First-principles data

crystal  case  method  remark  Fermi energy measured from the top of the valence band [eV]  shift of the absorption edge to higher energy [eV]  conduction-electron optical mass m_opt [m₀]  unscreened plasma frequency [eV]
heavily doped InGaZnO₄ (R3m) in which 1.4×10²¹ antimony atoms per cm³ replace 11.1% of the zinc atoms  gallium and zinc occupying different crystal layers, neutral dopant superlattice, r2SCAN cell parameters of the undoped host, SOC excluded  DFT (r2SCAN)  the same calculation in HSE06 missed its lab check  3.320  1.584  0.517  1.91